Q: What does r2SCAN with a full core hole give for an O atom (neighbours Ga at 1.82 Å (which has 4 O), Ga at 1.89 Å (4 O), Zn at 1.97 Å (4 O)) in InGaZnO$_{4}$ (amorphous, low density, 5.53 g/cm³) (defect-free, quenched sample 7, 1 eV broadening, energy scale calibrated to ZnO's measured peak) (remark: such values missed their lab check; a learned potential made the glass)?
A: The O K-edge absorption onset at a cross section of 0.25 Mb is 532.74 eV, the intensity-weighted mean energy of the O K-edge absorption (528–548 eV) is 538.57 eV and the O K-edge XAS peak position (only peak) is 535.1 eV.